Calculations on CdAgCu [Imma] (-2% biaxial strain in the (010) plane) with PBEsol yield a near-Fermi-level density of states (DOS, window half-width ≈ 0.2 eV) of 0.330 states/eV per atom, an energy difference ΔE with respect to the unstrained lattice of 5.507 meV atom⁻¹ and a mean in-plane stress σ∥ (positive = tensile) of -2.773 GPa.

With PBEsol, we obtain for orthorhombic NiVAs2 [Pmn21, No. 31] (uniaxially strained by +1.6% along [100], zero transverse strain) a near-Fermi-level density of states (DOS, window half-width ≈ 0.2 eV) of 0.625 states/eV per atom, a spin polarization ratio near the Fermi energy of -35.59 %, a maximum atom-resolved spin moment of 0.810 μB, an energy difference ΔE with respect to the unstrained lattice of 1.664 meV atom⁻¹ and a uniaxial stress (+ tensile, − compressive) of 2.604 GPa.

Calculations on rhombohedral GePb3C6 [R3m, No. 160] with PBE yield a near-Fermi-level density of states (DOS, window half-width ≈ 0.2 eV) of 0.194 states/eV per atom.

Calculations on cubic palladium (Pd) [Fm-3m, No. 225] with PBE yield a near-Fermi-level density of states (DOS, window half-width ≈ 0.2 eV) of 2.272 states/eV per atom, a ⟨vF⟩ of 2.713 10⁵ m/s, an arithmetic mean of the Voigt and Reuss shear moduli of 44.90 GPa, a VRH Young's modulus of 123.6 GPa, a C11 of 200.2 GPa and a C12 of 150.2 GPa. Experiment gives it a shear modulus of 46.1 GPa (fcc), a Young's modulus of 121 GPa, a C11 of 221 GPa (fcc, single crystal) and a C12 of 176 GPa (cubic, single crystal, 298 K, adiabatic).

With PW91, we obtain for rock-salt lanthanum monosulfide a near-Fermi-level density of states (DOS, window half-width ≈ 0.2 eV) of 0.584 states/eV per atom and a ⟨vF⟩ of 6.846 10⁵ m/s.

With PBEsol, we obtain for C15 ZrCo2 [Fd-3m] (on the lattice of ZrCr2) a near-Fermi-level density of states (DOS, window half-width ≈ 0.2 eV) of 1.340 states/eV per atom, a spin polarization ratio near the Fermi energy of -41.94 % and a maximum atom-resolved spin moment of 0.765 μB.

Calculations on NiAs-type MoN [P63/mmc] (+3% uniaxial strain along [1-100]) with LDA yield a near-Fermi-level density of states (DOS, window half-width ≈ 0.2 eV) of 0.485 states/eV per atom and a ⟨vF⟩ of 6.676 10⁵ m/s.

With PBEsol, we obtain for PtNi3Al4 [Pm] (+3% uniaxial strain along [010]) a near-Fermi-level density of states (DOS, window half-width ≈ 0.2 eV) of 0.372 states/eV per atom, an energy difference ΔE with respect to the unstrained lattice of 7.303 meV atom⁻¹ and a uniaxial stress (+ tensile, − compressive) of 5.939 GPa.

Calculations on hexagonal AuCu2Sn [P-6m2, No. 187] with PBE yield a near-Fermi-level density of states (DOS, window half-width ≈ 0.2 eV) of 0.410 states/eV per atom and a ⟨vF⟩ of 9.700 10⁵ m/s.

Calculations on TiAg [P4/nmm] with PBE yield a near-Fermi-level density of states (DOS, window half-width ≈ 0.2 eV) of 0.561 states/eV per atom and a ⟨vF⟩ of 4.143 10⁵ m/s.

With PBE, we obtain for hexagonal BaAlGe [P-6m2, No. 187] (+2.25% biaxial strain in (0001), no Poisson relaxation) a near-Fermi-level density of states (DOS, window half-width ≈ 0.2 eV) of 0.565 states/eV per atom, a ⟨vF⟩ of 4.680 10⁵ m/s, an energy difference ΔE with respect to the unstrained lattice of 10.12 meV atom⁻¹ and a mean in-plane stress σ∥ (positive = tensile) of 2.398 GPa.

Calculations on orthorhombic AgGaSeTe [Fmmm, No. 69] with PBE yield a near-Fermi-level density of states (DOS, window half-width ≈ 0.2 eV) of 0.051 states/eV per atom.